Simulation summary

formula & functional & interface separation energy [J m-2] & shortest interfacial contact distance [Å] & dipole potential step across the interface [eV] \\
\hline
tetragonal Ba$_2$HfS$_4$(001) covered by orthorhombic SrGd$_2$O$_4$(001) & r²SCAN+rVV10 & 0.78 & 2.63 & -0.07 \\